We ran r²SCAN on Hf3MoAl8 (#160) and found that its small-sphere absorption in water over the 400–700 nm range is 11 μm²/μm³ and its small-sphere absorption in water over the 700–1350 nm range is 4.8 μm²/μm³.